First-principles data

S1 Sn3 (Pmm2) by r2SCAN+rVV10 -> interband ε2 (3 eV) 15, interband ε2 (5 eV) 5.7
Nb2 Te1 (C2/m) by r2SCAN -> interband ε2 (3 eV) 17, interband ε2 (5 eV) 11